With r²SCAN+rVV10, we obtain for C2H9BKN (P21/c) an exfoliation energy of 10.6 meV/Å², an exfoliation energy of 9 meV/atom, a layer ionisation energy of 4.67 eV and a layer electron affinity of 0.58 eV.
With r²SCAN+rVV10, we obtain for Ba7SrPt3 (Cm) an exfoliation energy of 33.4 meV/Å², an exfoliation energy of 214 meV/atom, an exfoliation energy from a better stacking of 34.0 meV/Å², a layer states at Fermi level of 0.78 per eV per atom and a layer step in vacuum level of 0.03 eV.
With r²SCAN+rVV10, we obtain for SnF2 (P-3m1) an exfoliation energy of 20.2 meV/Å², an exfoliation energy of 79 meV/atom and an exfoliation energy without relaxing the layer of 30.0 meV/Å².
With r²SCAN+rVV10, we obtain for TaSb3S8 (R-3m) an exfoliation energy of 16.4 meV/Å², an exfoliation energy of 65 meV/atom, an exfoliation energy from a better stacking of 17.2 meV/Å², a layer states at Fermi level of 0.34 per eV per atom and a layer work function of 5.73 eV.
With r²SCAN+rVV10, we obtain for C16H12N2O5Pb (C2/c) an exfoliation energy of 31.1 meV/Å², an exfoliation energy of 34 meV/atom and a layer ionisation energy of 3.80 eV.
Calculations on BaSrIr2Si2 (P4mm) with r²SCAN+rVV10 yield an exfoliation energy of 45.1 meV/Å², an exfoliation energy of 126 meV/atom, a layer states at Fermi level of 0.65 per eV per atom, a layer step in vacuum level of 0.01 eV and a layer net moment of 0.48 μB per formula unit.
With r²SCAN+rVV10, we obtain for CH4LiO3P (P21/c) an exfoliation energy of 9.9 meV/Å², an exfoliation energy of 11 meV/atom, a layer ionisation energy of 6.79 eV and a layer electron affinity of 0.44 eV.
With r²SCAN+rVV10, we obtain for SnGeS2 (Pm) an exfoliation energy of 26.2 meV/Å², an exfoliation energy of 140 meV/atom and a layer step in vacuum level of 0.36 eV.
Calculations on C16H22N2O20P4Zn3 (P-1) with r²SCAN+rVV10 yield an exfoliation energy of 23.5 meV/Å², an exfoliation energy of 32 meV/atom, a layer ionisation energy of 5.93 eV and a layer electron affinity of 2.83 eV.
Calculations on Pb2As3O6Cl (Pnma) with r²SCAN+rVV10 yield an exfoliation energy of 27.6 meV/Å², an exfoliation energy of 50 meV/atom and a layer ionisation energy of 6.47 eV.
Calculations on C14H12Ag2N2O4 (C2/c) with r²SCAN+rVV10 yield an exfoliation energy of 14.1 meV/Å², an exfoliation energy of 13 meV/atom, a layer ionisation energy of 4.58 eV, a layer electron affinity of 2.44 eV and a layer thickness between outermost nuclei of 14.39 Å.
Calculations on PaOTeBr (R3m) with r²SCAN+rVV10 yield an exfoliation energy of 18.1 meV/Å², an exfoliation energy of 59 meV/atom and a layer ionisation energy of 5.45 eV.
With r²SCAN+rVV10, we obtain for ZrS2 (R-3m) an exfoliation energy of 16.9 meV/Å², an exfoliation energy of 66 meV/atom, an exfoliation energy from a better stacking of 17.9 meV/Å² and a layer ionisation energy of 6.79 eV.
With r²SCAN+rVV10, we obtain for Mg3Si2O5(OH)4 (P31m) an exfoliation energy of 36.6 meV/Å², an exfoliation energy of 49 meV/atom, an exfoliation energy without relaxing the layer of 49.2 meV/Å², a layer step in vacuum level of 3.76 eV and a layer thickness between outermost nuclei of 5.25 Å.
With r²SCAN+rVV10, we obtain for CdIn2I2Br2 (C2/m) an exfoliation energy of 16.2 meV/Å², an exfoliation energy of 81 meV/atom and a layer ionisation energy of 5.77 eV.
With r²SCAN+rVV10, we obtain for Na2(NH3)2B12H12 (P-3m1) an exfoliation energy of 20.8 meV/Å², an exfoliation energy of 27 meV/atom, a layer ionisation energy of 5.79 eV and a layer electron affinity of 0.54 eV.
Calculations on NbTe3 (P21/m) with r²SCAN+rVV10 yield an exfoliation energy of 27.5 meV/Å², an exfoliation energy of 75 meV/atom, a layer states at Fermi level of 0.37 per eV per atom, a layer work function of 4.42 eV and a layer thickness between outermost nuclei of 6.67 Å.
Calculations on TaSe2 (C2/m) with r²SCAN+rVV10 yield an exfoliation energy of 24.9 meV/Å², an exfoliation energy of 88 meV/atom, a layer states at Fermi level of 0.42 per eV per atom, a layer work function of 5.03 eV and a layer thickness between outermost nuclei of 3.39 Å.
With r²SCAN+rVV10, we obtain for V2WS6 (C2/m) an exfoliation energy of 23.1 meV/Å², an exfoliation energy of 69 meV/atom, an exfoliation energy from a better stacking of 24.3 meV/Å², a layer work function of 5.69 eV and a layer thickness between outermost nuclei of 3.08 Å.
Calculations on TlInF2 (P4mm) with r²SCAN+rVV10 yield an exfoliation energy of 32.3 meV/Å², an exfoliation energy of 127 meV/atom, an exfoliation energy without relaxing the layer of 55.6 meV/Å² and a layer step in vacuum level of 1.42 eV.
Calculations on In2ZrNb2S6 (R32) with r²SCAN+rVV10 yield an exfoliation energy of 25.4 meV/Å², an exfoliation energy of 70 meV/atom, a layer states at Fermi level of 0.48 per eV per atom, a layer work function of 4.38 eV and a layer thickness between outermost nuclei of 7.10 Å.
With r²SCAN+rVV10, we obtain for Sb2AsSe2 (C2/m) an exfoliation energy of 31.3 meV/Å², an exfoliation energy of 149 meV/atom and a layer ionisation energy of 4.45 eV.
With r²SCAN+rVV10, we obtain for BiGaAl2Se6 (C2/c) an exfoliation energy of 14.0 meV/Å², an exfoliation energy of 63 meV/atom and a layer ionisation energy of 5.93 eV.
With r²SCAN+rVV10, we obtain for Tl3BiO3 (P21/m) an exfoliation energy of 23.7 meV/Å², an exfoliation energy of 51 meV/atom and a layer ionisation energy of 4.86 eV.
Calculations on Pd3RhTe8 (C2/m) with r²SCAN+rVV10 yield an exfoliation energy of 39.9 meV/Å², an exfoliation energy of 187 meV/atom, a layer states at Fermi level of 0.20 per eV per atom, a layer work function of 4.98 eV and a layer thickness between outermost nuclei of 2.90 Å.
Calculations on GdCBr (C2/m) with r²SCAN+rVV10 yield an exfoliation energy of 14.3 meV/Å², an exfoliation energy of 32 meV/atom, a layer states at Fermi level of 0.29 per eV per atom, a layer band overlap of 0.38 eV and a layer work function of 4.63 eV.
Calculations on Pu3BrCl7 (P3m1) with r²SCAN+rVV10 yield an exfoliation energy of 9.0 meV/Å², an exfoliation energy of 51 meV/atom, a layer step in vacuum level of 0.04 eV and a layer net moment of 16 μB per formula unit.
Calculations on GaSiTe (R-3m) with r²SCAN+rVV10 yield an exfoliation energy of 16.3 meV/Å², an exfoliation energy of 37 meV/atom and a layer ionisation energy of 5.28 eV.
Calculations on Ta4Ni3S16 (C2/m) with r²SCAN+rVV10 yield an exfoliation energy of 20.5 meV/Å², an exfoliation energy of 64 meV/atom, a layer work function of 5.68 eV, a layer thickness between outermost nuclei of 3.46 Å and a layer spacing in the crystal of 5.95 Å.
With r²SCAN+rVV10, we obtain for AmS2I2 (P-1) an exfoliation energy of 13.2 meV/Å², an exfoliation energy of 64 meV/atom, a layer work function of 6.13 eV and a layer net moment of 5 μB per formula unit.
Calculations on Ce2GeAt2 (P-3m1) with r²SCAN+rVV10 yield an exfoliation energy of 14.2 meV/Å², an exfoliation energy of 48 meV/atom and an exfoliation energy from a better stacking of 14.6 meV/Å².
With r²SCAN+U+rVV10, we obtain for Ca2MnO3Cl (P4/nmm) an exfoliation energy of 24.6 meV/Å², an exfoliation energy of 24 meV/atom, a layer ionisation energy of 5.83 eV and a layer electron affinity of 4.35 eV.